Computed values

r²SCAN gives TiP-type HfP in P6<sub>3</sub>/mmc, no. 194 a unscreened plasma energy of free electrons of 3.37 eV, a least unscreened plasma energy over polarisations of 2.57 eV, a lowest plasmon of 19.93 eV, a plasmonic quality −ε1/ε2 at 633 nm of 0.09, a sunlight absorbed by an opaque piece of 44 % and a daylight through a 10 nm film of 26 %. r²SCAN predicts that HfCuSi in P4/nmm, no. 129 has a plasma frequency of 5.09 eV, a rms Fermi velocity of 6.93 ×10⁵ m/s, a resistivity times mean free path of 13.4 ×10⁻¹⁶ Ω m², a lowest plasma frequency of 5.05 eV, a highest plasma frequency of 5.11 eV and a resistivity times mean free path along best axis of 12.7 ×10⁻¹⁶ Ω m². r²SCAN gives Na<sub>2</sub>PaTiS<sub>4</sub> in P2/m, no. 10 a sizes of spin moments (with spin-orbit coupling, Pa) of 0.84 μB and a sizes of spin moments (with spin-orbit coupling, Ti) of 1.27 μB. r²SCAN predicts that VNi<sub>15</sub>Ge<sub>4</sub> in P4/mmm, no. 123 has a nearest neighbours (Ni–Ni) of 2.46 Å, a nearest neighbours (V–Ni) of 2.46 Å and a nearest neighbours (Ni–Ge) of 2.47 Å.